First-principles data

Formula	Symmetry	Method	Computed bandgap [eV]
K5 Np1 S6	C2/m	r2SCAN+rVV10	0.6
Eu1 Li4 N2	I41/amd	hybrid DFT (HSE06)	0.7
Cu1 Li1 Np1 S3	Cmcm	hybrid DFT (HSE06)	2.0
C24H32N8O6S2	P-1	hybrid DFT (HSE06)	4.4
Br6 Cs1 Li1 Re1	P-31c	hybrid DFT (HSE06)	2.9
C8H6N2O3S	P212121	r2SCAN+rVV10	2.3
Ba1 Cu1 O5 Os1	C2/c	hybrid DFT (HSE06)	0.6
C16H32CuN14O6	P-1	r2SCAN+rVV10	1.9